Computed values

| Compound | Space group | Method | Formation enthalpy [eV/atom] |
|---|---|---|---|
| CdVO2S | P4/mmm | GGA-PBE | -1.38 |